Formula, Symmetry, System, Theory, Remark, Mean electron effective mass [electron masses], experiment
monoclinic In3GaAl2N6, "Cm, no. 8", "biaxial ε_∥ = -1.2%, (001) plane", rev-vdW-DF2, -, 0.14, -
Bi2Te3, R-3m, "+1.5% biaxial strain in the (0001) plane, other dimensions held", PBE+D3(BJ), doubtful: the gap is so narrow that the bands may be inverted, 0.08, "unstrained Bi2Te3 (tetradymite, R-3m): electron mass 0.58 m_e (density-of-states)"
monoclinic BaPb7Zn4S12, "Pm, no. 6", -, revTPSS, -, 0.30, -
tetragonal Hf3ZrO8, "P-4m2, no. 115", -, mBJ, -, 1.72, -
trigonal CdZnSSe, "P3m1, no. 156", "+1.5% equibiaxial strain in (0001), other strain components zero", DFT-PBEsol, -, 0.10, -
trigonal yttrium orthoscandate (YScO3), "P3m1, no. 156", -, DFT-PBE, -, 0.99, -
rhombohedral Li2TaNbO6, "R-3, no. 148", -, DFT (LDA), -, 0.59, -
chalcopyrite ZnSiAs2, I-42d, on the lattice of ZnGeAs2, DFT-PBEsol, -, 0.05, -
monoclinic Ge3SiO8, "C2/m, no. 12", -, GLLB-SC, -, 0.34, -
trigonal Al3As2Sb, "P3m1, no. 156", -, DFT (LDA), doubtful, 0.34, -
Al2InN3, P-3m1, -, DFT-PBE, -, 0.35, -
orthorhombic HfGeTi2O8, "Pmm2, no. 25", "biaxial ε_∥ = -1%, (001) plane", rVV10, -, 0.55, -
cubic thallium lead triiodide (TlPbI3), "Pm-3m, no. 221", -, DFT-PBEsol, -, 0.17, -
hexagonal In2GaAlO6, "P-6m2, no. 187", -, PBE+D3(BJ)-ATM, -, 0.23, -
BiAsN2F2, C2/c, +1.5% shear strain between [001] and [010], PBE+D3(BJ), "doubtful: the k-points may have missed a band edge, or a crossing of bands", 0.83, -
trigonal HfSn2O6, "P-3m1, no. 164", -, DFT-PBEsol, -, 0.26, -